DFT results

Within r2SCAN on HSE06 geometries, C on O's site next to N on O's site in α-quartz SiO2 (P3221) (charge 0, spin 1/2, about C1 symmetry, nucleus: C with 1 N at 1.45 Å and 2 Si at 1.86 to 1.87 Å, part of the defect and with the most spin) is found to have a local spin population from Voronoi analysis of 0.669 electrons.
Within r2SCAN+rVV10, the reaction Zr-O + H2O → Zr-OH + H-O of one molecule with one Zr-O bond in amorphous Zr2Al2O7 (at one 2.18 Å bond picked for a low transition state, with the attacked Zr bonded to 6 O, and the leaving O to 3 Zr at angles of 104° and 133° to the bond, at the transition state) (remark: a learned potential made the glass; other bonds change too; the attacked bond doesn't fully break; a higher saddle may lie on the way) is found to have a Bader atomic charge Q of the attacked zirconium centre of 2.66 e, a partial charge (Bader) on the leaving O of -1.35 e, a Bader charge q of the O from the incoming molecule of -1.42 e and a q_Bader(transferred H) of 0.63 e.
Within r2SCAN + defect scattering theory, interstitial Al in Al6Re (Cmcm) (remark: not checked against measurements; only the initial slope, as a whole at.% may add far less; a host atom left its site as it relaxed; another form has nearly the same energy) is found to have a Δρ_0,avg/c in the dilute limit of 56.6 μΩ cm per at.%, a specific residual resistivity along the a axis (dilute limit) of 91.2 μΩ cm per at.%, a b-axis residual resistivity per atomic percent in the dilute limit of 42.3 μΩ cm per at.% and a Δρ_0,c per at.% in the dilute limit of 36.4 μΩ cm per at.%.
TiO2 (anatase, 12 f.u.) with 1 of the Ti sites occupied by Ca and 1 of the O sites vacant (energetically most favorable arrangement found, no external stress, Cm space group, axes of the anatase parent cell with a ≤ b) was studied in DFT (LDA) (remark: not checked against measurements; includes local shifts around the defects), where its average polar displacement of Ti along a equals 0.011 Å, its average b-axis polar displacement of titanium atoms equals 0.000 Å, its avg. Ti polar shift ∥ c equals 0.009 Å and its polarization estimated from nominal ionic charges equals 2.0 μC/cm2.
Within DFT-r2SCAN, O_i in a-In-Ga-O (In:Ga = 1:5) (at a site where it rests at charge 0 as a peroxide ion, with O bonded to Ga at 1.88 Å, Ga at 1.96 Å, and O bonded to Ga at 1.87 Å) (remark: a learned potential made the glass; not checked against measurements, and a related check on crystals missed; one site in one model) is found to have a (0/2-) charge transition level above the VBM of 0.63 eV.
the transition state for diffusion of F into the Si-terminated tetragonal MoSi2(112) surface (1.2 F atoms per nm², between the lowest-energy surface and subsurface (depth ≤ 2.15 Å) sites) was studied in rev-vdW-DF2 (remark: the saddle leads to a state with a displaced host atom), where its maximum displacement of the host atoms equals 2.86 Å and its host-lattice distortion energy E_dist equals 3.00 eV.
Within r2SCAN+rVV10, one Ir atom on free-standing nanoporous graphene with a H-terminated one-ring pore (6 C atoms removed, 6 rim atoms each bonded to one H) (at the transition state for crossing the sheet) is found to have a vertical distance from the sheet midplane of 1.01 Å, a Bader charge on the Ir atom of 0.16 e, an Ir magnetic moment (Hirshfeld) of 0.68 μB, a total spin magnetic moment of 1 μB, a shortest Ir-C distance of 2.04 Å and a structural deformation energy of the sheet of 2.83 eV.
Zr-doped 180° (010) domain wall (Zr on the Hf site) in the polar orthorhombic Pca2_1 phase of Hf0.5Zr0.5O2 (with the tetragonal pattern kept and the polar layers in register, cations ordered in planes that alternate along c, at -2% biaxial strain across the polar axis, charge 0, defect at (0, 0, 0) of the non-polar parent's cell, one defect per 53 Å² of wall, wall moving with oxygen staying in its cation tetrahedron) was studied in LDA on r2SCAN+rVV10 geometries (remark: not checked against measurements), where its domain-wall propagation barrier in the absence of the defect, at equal wall area equals 0.204 eV.